First-principles data

BaPd3As (space group P4/nmm) | r²SCAN | V_zz at the Ba nucleus: -3.69 ×10²¹ V/m² | EFG asymmetry parameter η at the Ba site: 0.00 | magnitude of the Ba quadrupole coupling constant: 21.0 MHz | Ba NQR frequency ν_NQR (highest line): 10.5 MHz | V_zz at the As nucleus: 2.46 ×10²¹ V/m² | EFG asymmetry parameter η at the As site: 0.00
K4CePa3O12 (space group Im-3m) | r²SCAN | V_zz at the K nucleus: -0.07 ×10²¹ V/m² | EFG asymmetry parameter η at the K site: 0.00 | magnitude of the K quadrupole coupling constant: 0.106 MHz | K NQR frequency ν_NQR (highest line): 0.053 MHz | V_zz at the Ce nucleus: 0.00 ×10²¹ V/m²
SrNi2Cu (space group R-3m) | r²SCAN | V_zz at the Sr nucleus: -8.66 ×10²¹ V/m² | EFG asymmetry parameter η at the Sr site: 0.00 | magnitude of the Sr quadrupole coupling constant: 63.9 MHz | Sr NQR frequency ν_NQR (highest line): 10.6 MHz | V_zz at the Ni nucleus: 1.25 ×10²¹ V/m² | EFG asymmetry parameter η at the Ni site: 0.00
Ti4Pd2Pt3 (space group C2/m) | r²SCAN | V_zz at the Pd nucleus: 9.99 ×10²¹ V/m² | EFG asymmetry parameter η at the Pd site: 0.20 | magnitude of the Pd quadrupole coupling constant: 159 MHz | Pd NQR frequency ν_NQR (highest line): 47.5 MHz
NaBS4O14 (space group P21/c) | r²SCAN | V_zz at the Na nucleus: 0.53 ×10²¹ V/m² | EFG asymmetry parameter η at the Na site: 0.96 | magnitude of the Na quadrupole coupling constant: 1.34 MHz | Na NQR frequency ν_NQR (highest line): 0.768 MHz | V_zz at the B nucleus: -0.33 ×10²¹ V/m² | EFG asymmetry parameter η at the B site: 0.71
NaAg2Be2F7 (space group R32) | r²SCAN | V_zz at the Na nucleus: -0.84 ×10²¹ V/m² | EFG asymmetry parameter η at the Na site: 0.00 | magnitude of the Na quadrupole coupling constant: 2.12 MHz | Na NQR frequency ν_NQR (highest line): 1.06 MHz | V_zz at the Ag nucleus: -5.62 ×10²¹ V/m² | EFG asymmetry parameter η at the Ag site: 0.00
RbGe2Br5 (space group Cmcm) | r2SCAN+rVV10 | V_zz at the Rb nucleus: 0.93 ×10²¹ V/m² | EFG asymmetry parameter η at the Rb site: 0.09 | magnitude of the Rb quadrupole coupling constant: 3.02 MHz | Rb NQR frequency ν_NQR (highest line): 1.51 MHz | V_zz at the Ge nucleus: -2.86 ×10²¹ V/m² | EFG asymmetry parameter η at the Ge site: 0.63
Ca3Pd2Ge4 (space group C2/m) | r²SCAN | V_zz at the Pd nucleus: 5.98 ×10²¹ V/m² | EFG asymmetry parameter η at the Pd site: 0.09 | magnitude of the Pd quadrupole coupling constant: 95.4 MHz | Pd NQR frequency ν_NQR (highest line): 28.6 MHz
CsRb2TeF (space group P4/mmm) | r2SCAN+rVV10 | V_zz at the Cs nucleus: -5.91 ×10²¹ V/m² | EFG asymmetry parameter η at the Cs site: 0.00 | magnitude of the Cs quadrupole coupling constant: 0.490 MHz | Cs NQR frequency ν_NQR (highest line): 0.105 MHz | V_zz at the Rb nucleus: -4.11 ×10²¹ V/m² | EFG asymmetry parameter η at the Rb site: 0.04
LaRhGe2 (space group Immm) | r²SCAN | V_zz at the Rh nucleus: -7.14 ×10²¹ V/m² | EFG asymmetry parameter η at the Rh site: 0.78
Cs8AuI3Br4 (space group R-3m) | r2SCAN+rVV10 | V_zz at the I nucleus: -1.19 ×10²¹ V/m² | EFG asymmetry parameter η at the I site: 0.92 | magnitude of the I quadrupole coupling constant: 19.8 MHz | I NQR frequency ν_NQR (highest line): 5.29 MHz
ThFe2Al10 (space group Cmcm) | r²SCAN | V_zz at the Th nucleus: 3.06 ×10²¹ V/m² | EFG asymmetry parameter η at the Th site: 0.45 | magnitude of the Th quadrupole coupling constant: 230 MHz | Th NQR frequency ν_NQR (highest line): 66.5 MHz | V_zz at the Fe nucleus: -0.78 ×10²¹ V/m² | EFG asymmetry parameter η at the Fe site: 0.70
RbPbRhCl6 (space group P312) | r2SCAN+rVV10 | V_zz at the Rh nucleus: 1.05 ×10²¹ V/m² | EFG asymmetry parameter η at the Rh site: 0.00 | V_zz at the Cl nucleus: 17.3 ×10²¹ V/m² | EFG asymmetry parameter η at the Cl site: 0.47 | magnitude of the Cl quadrupole coupling constant: 34.1 MHz | Cl NQR frequency ν_NQR (highest line): 17.7 MHz
Sc4SiAsTe2 (space group P2/m) | r²SCAN | V_zz at the Si nucleus: -0.29 ×10²¹ V/m² | EFG asymmetry parameter η at the Si site: 0.82 | V_zz at the As nucleus: 0.15 ×10²¹ V/m² | EFG asymmetry parameter η at the As site: 0.58 | magnitude of the As quadrupole coupling constant: 1.16 MHz | As NQR frequency ν_NQR (highest line): 0.610 MHz
Y2PdGa6 (space group Fm-3m) | r²SCAN | V_zz at the Y nucleus: 0.00 ×10²¹ V/m² | V_zz at the Pd nucleus: 0.00 ×10²¹ V/m² | V_zz at the Ga nucleus: -0.56 ×10²¹ V/m² | EFG asymmetry parameter η at the Ga site: 0.00 | magnitude of the Ga quadrupole coupling constant: 2.31 MHz | Ga NQR frequency ν_NQR (highest line): 1.15 MHz
Rb3Pm3PaS8 (space group R-3m) | r2SCAN+rVV10 | V_zz at the Rb nucleus: -5.31 ×10²¹ V/m² | EFG asymmetry parameter η at the Rb site: 0.33 | magnitude of the Rb quadrupole coupling constant: 17.1 MHz | Rb NQR frequency ν_NQR (highest line): 8.73 MHz